PET-OMat corrected by r2SCAN+rVV10, by classical dynamics gives NaTbCl$_4$ [P$\bar{1}$] a log10 of the Na tracer diffusion coefficient (or its upper bound) at 600 K with 2% Na vacancies, from MD with a DFT-corrected potential of -6.63 cm²/s and a base-10 logarithm of the partial ionic conductivity of sodium at 600 K with 2% of Na sites unoccupied (value or upper bound) of -2.09 log₁₀ of S/cm.